First-principles data

PdPtSi$_{2}$ (space group Pmc2$_{1}$, orthorhombic), +3.6% equibiaxial strain in (010), other strain components zero by DFT (r2SCAN) -> mean distance to the nearest neighbour 2.451 Å, shortest distance from Si to its first shell of neighbours 2.425 Å, longest distance from Si to its first shell of neighbours 2.946 Å
ordered MnIrSn$_{0.5}$Si$_{0.5}$ (space group Pmn2$_{1}$, orthorhombic), (001) plane strained biaxially by +1% by PET-OMat-S (machine-learned potential) -> volume 15.6 Å³ per atom
ZrCaSi$_{2}$ (space group Amm2, orthorhombic) by DFT (r2SCAN) -> volume 20.0 Å³ per atom
TiSSe (space group P-3m1), -2% uniaxial strain along [1-100] by DFT (LDA) -> density of states within about 0.2 eV of the Fermi level 0.287 states/eV per atom